First-principles data

formula & space group & method & result \\
\hline
Cs3AuSeS & R3c & HLE16 & electron band mass 0.56 mₑ \\
AlGaZn2Ce & No. 44 & PBEsol+SOC & magnetization M 0.12 μB/atom \\
RhAgKRbH6 & No. 156 & r²SCAN & density 3.608 g cm⁻³; mean NN distance 1.967 Å; lattice parameter a 5.847 Å; c-axis lattice parameter 5.307 Å; mean distance d_avg of the 6 nearest atoms from the Ag site 2.187 Å \\
CoBaF6 & No. 166 & HSE06 & average volume per atom 14.3 Å^3/atom \\